* 4H-SiC in P63mc, Cl on C's site next to interstitial H, on the quasi-cubic site of C, net spin 1 μB at charge +1 and 0 μB at charge 0, in a metastable form at charge 0: HSE06 (remark: depends on the cell's size; from an extrapolated curve; such barriers missed their lab check, and real ones can be far lower) classical thermal barrier for hole capture from the 1D configuration-coordinate model, starting charge state 0 2.35 eV